Computed values

1. 4H-SiC (P63mc), F on C's site next to vanadium (V, which isn't a vacancy) on Si's site, 4H polytype, charge 0, spin 1, on the hexagonal site of Si and the quasi-cubic site of C, about Cs symmetry, nucleus: Si with 4 C at 1.85 to 1.91 Å, 3.09 Å from the atom with the most spin, mean of 2 alike: r2SCAN on HSE06 geometries (remark: the isotropic part lacks core polarization) isotropic ²⁹Si hyperfine parameter A_iso -20.0 MHz, ²⁹Si anisotropic HFCC A_aniso (A∥ = A_iso + 2A_aniso) -0.99 MHz
2. elemental silicon-I, pair made of a Fe interstitial defect and Au on a lattice site (Feᵢ–Au(Si)), charge -1, spin 2, about Cs symmetry, nucleus: Si with 4 Si at 2.33 to 2.43 Å and 1 Fe at 2.41 Å, 2.41 Å from the atom with the most spin, mean of 2 alike: hybrid DFT (HSE06) (remark: the ground state is unsure; the isotropic part lacks core polarization) isotropic ²⁹Si hyperfine parameter A_iso 4.34 MHz, ²⁹Si anisotropic HFCC A_aniso (A∥ = A_iso + 2A_aniso) 1.36 MHz